Calculated properties

| crystal | space group | system | experiment | method | remark | result |
|---|---|---|---|---|---|---|
| 15R-zinc sulfide | - | substitutional B impurity at the Zn site (site 3 of 5), 6.67% B | - | r2SCAN | - | a-axis lattice constant 3.797 Å; unit-cell edge length c 45.93 Å; ⟨d⟩ from the doped site to its 4 NNs 1.976 Å; per-atom volume change ΔV/V_0 -2.334 % |
| alpha-BeCl2 | - | - | - | HSE06@PBE | - | theoretical energy band gap 7.86 eV |
| TiWN | P31m | neutral tungsten on the titanium site (W_Ti), vs. pure elements, 27 atoms/cell | - | SevenNet-l3i5 (machine-learned potential) | - | ΔE_f 1.65 eV |
| Cs2SBr3I3 | R3m | - | - | PBEsol | doubtful | conduction-band effective mass 0.29 m_0 |
| hexagonal ZnTe (10-10) | P6_3mc | thickness t = 3.7 Å | ZnTe (cubic, F-43m): electron affinity 3.53 eV (298 K) | PBEsol | - | EA 3.18 eV |
| ordered Hf0.5Zr0.5N (010) | C2/m | thickness t = 7.9 Å | - | PBE | - | γ_surf 2.45 J m-2 |
| fluorite-type PtAl2 (110) | - | thickness t = 8.4 Å | - | PW91 | doubtful: it includes the strain energy of another functional's geometry | γ_surf 1.30 J m-2 |
| ordered PbS0.25Se0.5Te0.25 | Cm | - | - | rev-vdW-DF2 | - | formation energy from the elements -0.49 eV per atom |